Calculated properties

MACE-MPA-0 (machine-learned potential) gives ZrNiSi4 in R-3m an elastic constant C44 of 77.88 GPa.